- the reaction RuCl2* → RuCl* + Cl* on Ru(0001): optB88-vdW//rev-vdW-DF2 (remark: the same calculation in rev-vdW-DF2 missed its lab check) activation barrier from the adsorbed reactant 0.33 eV
- the reaction CCO* → CO* + C* on Mo(111): RPBE//rev-vdW-DF2 activation barrier from the adsorbed reactant 0.65 eV